Pt3RuU2Si4 (P-4m2) was studied in r²SCAN, where its 5d orbital population per Pt atom (occupied states) equals 8.8, its occupied Pt 5d band center relative to the Fermi level equals -4.85 eV, its 3p orbital population per Si atom (occupied states) equals 2.7 and its occupied Si 3p band center relative to the Fermi level equals -4.19 eV.